| Formula | Case | Functional | Remark | Result |
|---|---|---|---|---|
| NiSi2 | (112) surface plane, fluorite structure, unreconstructed, vicinal to (111), terraces terminated by a complete Si-Ni-Si trilayer, third most stable edge termination in PBEsol at mid-range chemical potentials, lowest-coordinated atom 4-fold Ni, Si deficit of 1 per period relative to bulk plus terraces | LDA on rescaled PBEsol geometries | not checked against measurements | work function 4.7 eV |
| hexagonal La2O3 | nearest-neighbor V_{O}–V_{O} pair, charge +1, spin 1/2, on the O site with 6 La at a mean 2.73 Å and the O site with 4 La at a mean 2.39 Å, about Cs symmetry, nucleus: La with 6 O at 2.35 to 2.71 Å, with the most spin | r2SCAN on HSE06 geometries | hardly checked against measurements for such a metal; the orbital term is left out, and may be large; the isotropic part lacks core polarization | isotropic ¹³⁹La hyperfine coupling a 235 MHz; axial ¹³⁹La hyperfine coupling b (A∥ = a + 2b) 23.1 MHz |
| wurtzite Al0.75Sc0.25N with Si on 6.25% of the cation sites and compensating vacancies on 2.08% of the cation sites | (0001) film at +1% biaxial strain, one quasi-random Al32Sc12Si3N48 cell | LDA | not checked against measurements | lattice constant a 3.226 Å; lattice constant c 4.881 Å |
| amorphous In-Ga-Zn-O (In:Ga:Zn = 2:1:2) | Zn atom (neighbours O at 1.93, 2.01 and 2.03 Å; H at 1.67 Å; nearest metal Zn at 2.74 Å; 1.67 Å from the defect) at an O vacancy holding one H (charge +1; as H on metal; the missing O was bonded to 1 In, 1 Ga and 2 Zn; nearest metals Zn at 2.0 Å, Zn at 2.0 Å, Ga at 2.2 Å, In at 2.9 Å and Zn at 3.1 Å) | LAK ΔSCF on r2SCAN geometries | not checked against measurements; a learned potential made the glass; includes a lasting rearrangement of the glass; without the cell's charged background, about 0.2 eV higher per unit of positive charge | core-level Zn 2p binding-energy shift (relative to its element's mean in the defect-free film) 0.67 eV |